Relaxed structures from a DFT study of La on Hf's site next to Y on Hf's site in HfZrO4 (Pc)

They can include metastable forms and reference structures, such as a clean host or a free molecule. Learned potentials proposed many of the starting structures, and made any amorphous part.

A periodic cell (Hf22LaO96YZr24, charge -2), relaxed in r2SCAN:
144
Lattice="-5.2808 -10.1022 5.078 -5.2348 5.0511 -10.1561 5.2962 -5.0511 -10.1561" pbc="T T T"
Zr -0.132 -1.148 -17.82
O -1.433 -4.947 -16.618
O -1.377 0.346 -16.513
O -0.736 -1.931 -16.056
Hf -2.433 -1.111 -15.267
Y -2.494 -6.308 -15.184
La 0.112 -3.81 -15.195
O -3.809 -0.17 -13.965
O -1.199 0.208 -13.972
O -3.912 -5.175 -13.903
O -1.267 -4.967 -13.772
O -4.509 -7.9 -13.479
O -1.834 -2.223 -13.503
O -4.51 -2.83 -13.419
O -1.845 -7.321 -13.232
O 0.797 -2.855 -13.089
Zr -2.77 -8.958 -12.682
Zr -5.378 -6.212 -12.695
Zr -2.753 -3.886 -12.678
Zr -0.145 -1.157 -12.659
Zr -2.758 1.193 -12.693
Zr -0.117 -6.271 -12.623
Zr 2.531 -3.878 -12.644
O -4.019 -10.265 -11.432
O -1.353 -9.901 -11.417
O -3.993 -5.243 -11.385
O 1.266 -5.245 -11.359
O 3.913 -4.884 -11.415
O -4.007 -0.193 -11.426
O -1.385 0.187 -11.411
O -1.372 -4.843 -11.326
O -3.311 -2.853 -10.856
O -5.938 -2.187 -10.878
O -3.319 -7.923 -10.826
O -5.918 -7.196 -10.828
O -0.661 -7.22 -10.755
O -0.689 -2.16 -10.81
O -3.309 2.161 -10.848
O 2.005 -2.917 -10.707
Hf -2.405 -11.258 -10.163
Hf -5.075 -8.925 -10.162
Hf 0.218 -8.941 -10.152
Hf 2.823 -6.235 -10.155
Hf -5.071 1.169 -10.161
Hf -2.431 -6.229 -10.129
Hf -5.052 -3.868 -10.147
Hf 0.196 -3.872 -10.141
Hf -2.443 -1.169 -10.137
O -3.835 -10.316 -8.897
O -1.186 -9.894 -8.882
O 1.429 -5.255 -8.869
O -3.812 -5.248 -8.873
O -6.433 -4.877 -8.909
O 4.049 -4.838 -8.909
O -3.835 -0.177 -8.92
O -6.46 0.179 -8.939
O -1.189 0.193 -8.894
O -1.187 -4.85 -8.849
O -1.916 -12.276 -8.354
O 3.325 -7.224 -8.366
O -7.176 -2.208 -8.39
O -4.571 -7.963 -8.311
O 0.696 -7.942 -8.34
O -7.198 -7.208 -8.335
O -1.947 -7.206 -8.286
O -4.535 -2.894 -8.343
O 0.678 -2.887 -8.294
O -1.936 -2.148 -8.309
O -4.573 2.163 -8.325
Zr -0.147 -11.292 -7.62
Zr -2.778 -8.934 -7.614
Zr 2.48 -8.942 -7.621
Zr -5.398 -6.236 -7.626
Zr -0.136 -6.236 -7.62
Zr -8.038 -3.894 -7.645
Zr -2.762 -3.864 -7.595
Zr 2.478 -3.843 -7.643
Zr -5.414 -1.187 -7.612
Zr -0.139 -1.165 -7.608
Zr -2.766 1.176 -7.626
O 1.135 -10.222 -6.371
O -9.286 -5.34 -6.364
O -6.65 -4.898 -6.36
O -3.894 -0.321 -6.404
O -4.026 -10.299 -6.323
O -1.431 -9.921 -6.335
O -4.016 -5.263 -6.338
O 1.241 -5.227 -6.337
O -1.376 -4.861 -6.329
O -1.345 0.223 -6.338
O -8.653 -3.013 -5.888
O -3.209 2.271 -5.893
O -0.703 -12.298 -5.792
O -3.332 -7.926 -5.767
O 1.953 -7.906 -5.78
O -5.964 -7.26 -5.802
O -0.698 -7.228 -5.781
O 1.922 -2.846 -5.776
O -5.897 -2.258 -5.844
O -0.693 -2.167 -5.775
O -3.275 -2.93 -5.724
Hf 0.196 -14.016 -5.121
Hf -2.442 -11.275 -5.062
Hf -5.077 -8.929 -5.074
Hf 0.18 -8.911 -5.07
Hf -7.703 -6.237 -5.096
Hf -2.439 -6.226 -5.086
Hf -5.067 -3.891 -5.08
Hf 0.183 -3.862 -5.084
Hf -2.45 -1.163 -5.08
O -3.846 -10.303 -3.811
O -1.23 -9.889 -3.819
O -3.828 -5.279 -3.81
O -9.11 -5.248 -3.847
O -6.467 -4.881 -3.828
O -1.202 -4.861 -3.827
O -1.186 0.186 -3.82
O -3.763 -0.261 -3.708
O -4.57 -7.95 -3.256
O -7.178 -7.226 -3.287
O -1.934 -7.215 -3.263
O 0.698 -2.895 -3.254
O -1.914 -2.195 -3.251
O -1.931 -12.226 -3.21
O -4.565 -2.918 -3.248
Zr -2.786 -3.879 -2.557
Zr -0.159 -1.196 -2.559
Zr -2.78 -8.921 -2.547
Zr -5.409 -6.236 -2.545
Zr -0.148 -6.218 -2.548
O -4.016 -10.292 -1.271
O -1.389 -9.893 -1.27
O -4.021 -5.246 -1.268
O -1.402 -4.86 -1.28
O -3.333 -7.924 -0.723
O -5.92 -7.197 -0.691
O -3.358 -2.866 -0.722
O -0.725 -2.194 -0.701
Hf -2.445 -11.272 -0.018
Hf -5.087 -8.923 -0.013
Hf -2.447 -6.23 -0.018
O -3.846 -10.302 1.238
O -3.85 -5.263 1.252
O -4.589 -7.943 1.799
